Computed values

When Ga4Co9Ce (I4/mcm) is calculated with r²SCAN, the Ce magnetic moment is -0.91 μ_B and the Ga magnetic moment is -0.05 μ_B.
We ran r²SCAN on SrCuAgSn2 (I-4m2) and found that its dip position in the reflection spectrum is 700 nm and its R at the reflectance dip is 35 %.